{"formula": "La₃In₂Ga₂", "sg": "No. 12", "xc": "DFT-PBEsol", "Debye temperature from elastic constants [K]": 223.3}
{"formula": "indium orthovanadate-I", "case": "Au on the In site (site 1 of 2), 1 in 4", "xc": "mTASK", "M_tot per cell [μB]": 2, "largest local magnetic moment (spin contribution) [μB]": 0.925}
{"formula": "TiSi₇C₈", "sg": "No. 8", "case": "N on the C site (site 6 of 8), 1 in 16", "xc": "DFT-HSE06", "computed largest energy gap near the Fermi level [eV]": 2.079, "computed HOMO-LUMO gap [eV]": 0.145, "M_tot per cell [μB]": 0.998, "largest local magnetic moment (spin contribution) [μB]": 0.384}
{"formula": "In4Ga2P3Sb3", "sg": "C2", "case": "neutral Ga vacancy, 24-atom cell, from the pure elements", "xc": "DFT-PBEsol", "remark": "doubtful: it relaxed to a cell whose proportions differ from the given one's by over 8%", "ΔE_f [eV]": 2.2}
{"formula": "Ti₂W₂C₃", "sg": "No. 12", "xc": "r2SCAN+SOC", "remark": "doubtful: it includes the strain energy of another functional's geometry", "formation enthalpy [eV per atom]": -0.6}
{"formula": "(0001) TiW₃ surface", "sg": "No. 166", "case": "5.5 Å film", "xc": "DFT-HSE06", "electronic density of states near the Fermi level (within about 0.2 eV) [states/eV per atom]": 0.806}
{"formula": "La₂Ir₃ZnGe₄", "sg": "No. 21", "case": "neutral Ir vacancy (5-fold site), 30-atom cell", "xc": "DFT-PBEsol", "electronic density of states near the Fermi level (within about 0.4 eV) [states/eV per atom]": 0.546}
{"formula": "(100) MgInAl surface", "sg": "No. 129", "case": "9.3 Å film", "xc": "DFT-PBEsol", "surface energy per unit area [J/m2]": 0.7}